Computed values

[LAK on r²SCAN geometries] amorphous InGaZnO4, O atom (bonded to 1 In, 2 Ga and 1 Zn; 3.55 Å from the defect) at interstitial H (charge -1; as H on metal; nearest metals Zn at 1.7 Å, Ga at 1.8 Å, Zn at 2.7 Å, Ga at 2.9 Å and Zn at 3.0 Å) (remark: such values missed their lab check; a learned potential made the glass; usually not the lowest form at this charge): nuclear quadrupole coupling constant C_Q of ¹⁷O = 1.02 MHz